r²SCAN predicts that triclinic AlGaIn₂Sb₃As (P1) (ε_biax = -1% in the (001) plane) has a theoretical minimum direct band gap of 0.564 eV.

r²SCAN predicts that monoclinic ordered PbSe₀.₈Te₀.₂ (C2/m) has a volume of 30.5 A^3/atom.

LDA predicts that tetragonal Tl₂TeS₄ (I4/m) has a theoretical bandgap energy of 0.80 eV.

r²SCAN predicts that cubic ZnLa (Pm3̄m) has an electronic density of states near the Fermi level (within about 0.2 eV) of 1.013 states/eV per atom and an average v_F of 4.027 10⁵ m/s.